DFT (PBEsol) run on MnFe3 [P-6m2] (remark: doubtful) finished: total energy with respect to the Cmmm structure = -64.37 meV/atom
DFT (PBE) run on BiTaO4 [I4_1/a, #88] (remark: doubtful: it includes the strain energy of another functional's geometry) finished: total energy with respect to the Cmmm structure = -99.36 meV/atom
DFT (PBEsol) run on CoAg [Pm-3m, #221] (remark: doubtful: it includes the strain energy of another functional's geometry) finished: total energy with respect to the Cmmm structure = 52.72 meV/atom
DFT (PBEsol) run on VSi [Pnma] (remark: doubtful: it includes the strain energy of another functional's geometry) finished: total energy with respect to the Cmmm structure = -78.91 meV/atom